Calculated properties

compound & case & theory & remark & result \\
\hline
Mn solute atom at the [001] symmetric tilt Σ5 (310) grain boundary in face-centred cubic Rh & one solute atom per 0.91 nm² & r²SCAN & not checked against measurements & free-surface segregation energy, ΔE$_{seg}$^FS, relative to substitutional solute in bulk Rh, for the lowest-energy site on either fracture surface (negative = segregation favored) -0.58 eV \\
interfacial P in the Rh(111)/N-TiN(111) coincidence interface (N-terminated TiN) & one solute atom per 1.00 nm², matched at 16:13 surface cells, rotated by 13.9°, TiN strained by -0.4% and -0.4% & r²SCAN & not checked against measurements; an idealized interface, with no sites tried inside the TiN; the host has moments that may be an artifact & surface segregation energy E$_{seg}$^surf relative to substitution in bulk Rh, solute on the Rh fracture surface (negative if bound) -1.90 eV \\